When rhombohedral Sb3 Sn1 [#166] (under uniaxial strain of +1% in the [11$\bar{2}$0] direction) is calculated with r²SCAN, the mean transverse normal strain is -0.352 %.
We ran GGA-PBEsol on orthorhombic Ta1 V6 Zr1 [#38] (with the lattice vectors of ZrTaNb$_6$) (remark: doubtful: a control may not isolate what it is meant to, or may not be quite as described) and found that its N(E) within ~0.2 eV of E$_F$ is 1.545 states/eV per atom.
When rhombohedral zirconium orthogermanate [#166] (with the lattice vectors of ZrTiO$_4$) is calculated with GGA-PBEsol, the calculated E$_g$ is 1.58 eV.
When orthorhombic Ga1 Hg1 V1 Zn1 [#51] is calculated with PBEsol+DMFT, the maximum PM-phase persistent d-shell moment is 1.147 μ_B, the maximum instantaneous local moment of a d shell is 2.321 μ_B and the mass enhancement factor is 2.020.
We ran HSE on orthorhombic As2 Cr1 Mo1 [#26] (P = 12 GPa) and found that its N(E) within ~0.2 eV of E$_F$ is 0.370 states/eV per atom.
We ran SevenNet-0 (machine-learned potential) on cubic Al12 Hf3 Nb1 [#229] and found that its G$_{VRH}$ is 21.51 GPa, its Young's modulus (Voigt–Reuss–Hill average) is 60.54 GPa, its C$_{11}$ is 127.2 GPa, its C$_{12}$ is 99.98 GPa, its C$_{44}$ is 29.20 GPa and its ν$_{VRH}$ is 0.407.
When hexagonal Co2 Ga3 Hf3 [#189] is calculated with r²SCAN, the average volume per atom is 16.1 Å³ per atom.
When low quartz (silicon(IV) oxide) is calculated with LAK, the photon energy at which the absorption coefficient reaches 10 μm⁻¹ is 8.406 eV, the reflectance at 589 nm is 4.486 %, the refractive index at 589 nm is 1.537, the 589 nm extinction coefficient is 0.000, the refractive index at 193 nm is 1.661 and the 193 nm extinction coefficient is 0.000. When SiO2 (P3221) is measured, the refractive index is 1.544 (quartz, at 589 nm, birefringent).